{"formula": "PtTaSSe3", "sg": "P3m1", "case": "neutral hydrogen interstitial defect (H_i), 24-atom cell, chemical potentials of the pure elements", "xc": "r2SCAN+rVV10", "defect formation energy [eV]": 0.28}
{"formula": "Sn7Co2La3", "sg": "P2/m", "case": "neutral tin vacancy defect (VSn) (site 1 of 4), 24-atom cell, chemical potentials of the pure elements", "xc": "r²SCAN", "defect formation energy [eV]": 1.03}
{"formula": "Pt4Si", "sg": "P4/nmm", "case": "(100) facet, 7.9 Å thin film", "xc": "HSEsol", "remark": "doubtful", "density of states within about 0.2 eV of the Fermi level [states/eV per atom]": 0.385}
{"formula": "LaRu2Sb2", "sg": "I4/mmm", "xc": "GGA-PBEsol", "lowest optical phonon at the zone centre (negative if imaginary) [cm⁻¹]": 86.30}